Simulation summary

crystal; case; method; remark; intrinsic-atomic-orbital (IAO) charge of O (ground state) [e]
SiO2 (nitrided) on SiC (4H polytype, polar planes); "O atom (bonded to 2 Si at 1.64 to 1.65 Å with an angle of 133°; 1.5 Å from the defect's centre; 0.9 Å into the amorphous SiO2 from the interface at the Si face (0001) of 4H-SiC) at an O vacancy with added H (charge -1; 1.6 Å into the amorphous SiO2 from the interface at the Si face (0001) of 4H-SiC) in a stack"; DFT-HSE06; "one small model of the interface; a lower structure may be missing"; -0.89
m-HfO2(001) on a-SiO2; "O atom (bonded to 1 Si at 1.80 Å and 2 Hf at 2.03 to 2.12 Å; 3.4 Å from the defect's centre; at the interface) at an O vacancy (charge -2; 3.4 Å into the monoclinic HfO2 from the interface) in a stack"; DFT-HSE06; one small model of the interface; -0.77
cation-terminated In0.5Ga0.5As(001)/Al2O3 heterostructure; "O atom (bonded to 3 Al at 1.79 to 1.89 Å; 2.8 Å from the defect's centre; 2.6 Å into the amorphous Al2O3 from the interface) at an O vacancy (charge 0; 0.8 Å into the amorphous Al2O3 from the interface) in a stack"; DFT-HSE06; "one small model of the interface; the alloy is an ordered stand-in; atoms move off their sites"; -0.88
amorphous Hf0.5Zr0.5O2 on amorphous SiO2; "O atom (bonded to 2 Si at 1.71 to 1.76 Å and 1 Zr at 2.16 Å; 1.5 Å from the defect's centre; 0.7 Å into the amorphous SiO2 from the interface) at an O vacancy (charge +2; 0.3 Å into the amorphous Hf0.5Zr0.5O2 from the interface) in a stack"; DFT-HSE06; "one small model of the interface; includes a wider rearrangement of the stack; atoms move off their sites"; -0.89
amorphous HfO2 on single-layer MoS2; "O atom (bonded to 4 Hf at 2.09 to 2.39 Å; 4.6 Å from the defect's centre; 5.1 Å into the amorphous HfO2 from the other interface) at an O vacancy (charge +2; 4.2 Å into the amorphous HfO2 from the interface) in a stack"; HSE06 on HSE06+D3(BJ) geometries; one small model of the interface; -0.80
β-phase Ga2O3(001) with an amorphous SiO2 overlayer; "O atom (bonded to 2 Ga at 1.77 to 1.82 Å with an angle of 144°; 1.1 Å into the β-Ga2O3 from the interface) in a stack"; DFT-HSE06; one small model of the interface; -0.78
SiO2 on the Si3N4 substrate; "O atom (bonded to 3 Si at 1.76 to 1.83 Å; 4.3 Å from the defect's centre; 1.6 Å into the amorphous SiO2 from the interface) at an O vacancy (charge +2; 0.2 Å into the amorphous SiO2 from the interface) in a stack"; DFT-HSE06; "one small model of the interface; the defect has rebonded away from its first site"; -0.83
SiO2/Si(001); "O atom (bonded to 2 Si at 1.60 to 1.66 Å with an angle of 136°; 3.4 Å from the defect's centre; 0.6 Å into the Si from the interface) at a Si dangling bond (backed by three Si, a model of the Pb1 centre) with As in place of the Si (charge 0; 0.5 Å into the Si from the interface) in a stack"; DFT-HSE06; one small model of the interface; -0.90
amorphous Al2O3/amorphous InGaZn4O7 heterostructure; "added O atom (bonded to 3 In at 2.06 to 2.17 Å; 2.5 Å into the amorphous InGaZn4O7 from the interface) at interstitial O (charge 0; 2.5 Å into the amorphous InGaZn4O7 from the interface) in a stack"; DFT-HSE06; "one small model of the interface; includes a wider rearrangement of the stack; atoms move off their sites"; -0.89
Al2O3 on Al0.25Ga0.75N(0001); "O atom (bonded to 4 Al at 1.88 to 2.17 Å; 2.4 Å from the defect's centre; 3.2 Å into the amorphous Al2O3 from the interface at the N face (000-1) of Al0.25Ga0.75N) at an O vacancy (charge 0; 1.7 Å into the amorphous Al2O3 from the interface at the N face (000-1) of Al0.25Ga0.75N) in a stack"; DFT-HSE06; "one small model of the interface; the glass has partly ordered; atoms move off their sites; a bond of the stack has broken"; -0.85
amorphous Al2O3/amorphous In3GaZn2O8 heterostructure; "O atom (bonded to 1 Zn at 1.95 Å and 2 In at 2.07 Å; 5.7 Å from the defect's centre; 6.8 Å into the amorphous In3GaZn2O8 from the interface) at an O vacancy (charge 0; 6.8 Å into the amorphous In3GaZn2O8 from the interface) in a stack"; DFT-HSE06; "one small model of the interface; includes a wider rearrangement of the stack; atoms move off their sites"; -0.99
HfO2/SiO2 on strained Si0.75Ge0.25(001) with the in-plane lattice constant of Si; "O atom (bonded to 2 Si at 1.66 to 1.67 Å with an angle of 166°; 3.3 Å from the defect's centre; 2.8 Å into the amorphous SiO2 from the Si0.75Ge0.25/SiO2 interface at the channel's lower face) at a Si dangling bond (backed by two Ge and one Si) with Sb in place of the Si (charge 0; 0.2 Å into the Si0.75Ge0.25 from the Si0.75Ge0.25/SiO2 interface at the channel's lower face) in a stack"; DFT-HSE06; "one small model of the interface; the alloy is an ordered stand-in"; -0.89
GeO2/Ge(001); "O atom (bonded to 2 Ge at 1.74 to 1.76 Å with an angle of 135°; 2.2 Å from the defect's centre; 0.2 Å into the amorphous GeO2 from the interface) at an O vacancy (charge 0; 0.9 Å into the Ge from the interface) in a stack"; DFT-HSE06; one small model of the interface; -0.82
Al2O3 on (0001) GaN; "O atom (bonded to 3 Al at 1.73 to 1.86 Å; 3.0 Å from the defect's centre; 2.9 Å into the amorphous Al2O3 from the interface at the Ga face (0001) of GaN) at an O vacancy with added H (charge +1; 0.7 Å into the amorphous Al2O3 from the interface at the Ga face (0001) of GaN) in a stack"; DFT-HSE06; "one small model of the interface; the glass has partly ordered"; -0.91
Al2O3/Si(001); "O atom (bonded to 3 Al at 1.84 to 1.88 Å; 3.0 Å from the defect's centre; 6.3 Å into the amorphous Al2O3 from the interface) at an O vacancy (charge +2; 3.8 Å into the amorphous Al2O3 from the interface) in a stack"; DFT-HSE06; "one small model of the interface; includes a wider rearrangement of the stack; an unsure alignment"; -0.87
amorphous Al2O3 on single-layer MoS2; "O atom (bonded to 2 Al at 1.73 to 1.76 Å with an angle of 116°; 3.5 Å from the defect's centre; 1.7 Å into the amorphous Al2O3 from the interface) at an O dangling bond (backed by two Al) (charge +1; 0.1 Å into the amorphous Al2O3 from the interface) in a stack"; HSE06 on HSE06+D3(BJ) geometries; "one small model of the interface; includes a wider rearrangement of the stack; atoms move off their sites; the defect has rebonded away from its first site"; -0.96
Al2O3 on a 4H-SiC(0001) substrate; "O atom (bonded to 1 C at 1.45 Å and 1 Al at 1.76 Å with an angle of 138°; 2.4 Å from the defect's centre; 0.6 Å into the amorphous Al2O3 from the interface at the C face (000-1) of 4H-SiC) at an O vacancy (charge 0; 1.8 Å into the amorphous Al2O3 from the interface at the C face (000-1) of 4H-SiC) in a stack"; DFT-HSE06; one small model of the interface; -0.65
amorphous ZrO2 on amorphous Al2O3; "O atom (bonded to 2 Al at 1.73 to 1.76 Å with an angle of 115°; 3.3 Å from the defect's centre; 4.7 Å into the amorphous Al2O3 from the other interface) at an O vacancy (charge 0; 5.2 Å into the amorphous Al2O3 from the interface) in a stack"; DFT-HSE06; one small model of the interface; -0.92